DFT results

crystal & symmetry & functional & remark & computed band gap [eV] \\
\hline
LaNd$_2$BiThO$_4$Te & P4mm & HSE06 & 4f levels left out & 0.38 \\
PtAsP & P2$_1$3 & HSE06 & - & 1.12 \\
nickel(II) dichromate (NiCr$_2$O$_7$) & Pnma & r2SCAN+U & - & 2.46 \\
Mg$_2$Hf$_2$OHF$_{13}$ & P1 & HSE06 & - & 7.18 \\
zinc tungsten oxide (ZnW$_6$O$_{12}$) & R-3 & HSE06 & - & 2.09 \\
AlGeO$_2$N & Cc & r²SCAN & - & 3.83 \\
cesium calcium tin fluoride (Cs$_2$CaSnF$_6$) & Fm-3m & HSE06+D3 & - & 5.32 \\
RbSnGe$_2$As$_3$ & Pnma & HSE06 & - & 1.45 \\
strontium bromate (Sr(BrO$_3$)$_2$) & P2$_1$ & HSE06 & - & 5.32 \\
scandium gallium oxide (Sc$_4$Ga$_2$O$_9$) & Cmc2$_1$ & HSE06 & - & 5.38 \\
calcium mercury oxide (CaHgO$_2$) & R-3m & r2SCAN0 & - & 4.85 \\
ilmenite-type lithium metaarsenate & R-3 & HSE06 & - & 6.01 \\
iridium copper antimonide (IrCuSb) & P6$_3$/mmc & r2SCAN+rVV10 & - & 0.00 \\
Mg2Mn3O8 & R-3m & HSE06 & - & 3.74 \\
cadmium zinc beryllium telluride (Cd$_2$ZnBe$_7$Te$_{10}$) & P-4m2 & HSE06 & - & 2.31 \\
Zr$_4$O$_7$(O$_2$) & P1 & DD-r2SCANH with spin-orbit coupling & - & 5.72 \\